Simulation summary

* Cu on the Si site at the (111) twin boundary in MnP-type NiSi, one solute atom per 1.14 nm²: DFT-PBEsol (remark: not checked against measurements) minimum segregation energy over all sites, relative to a substitutional site in bulk NiSi (negative if bound) -0.02 eV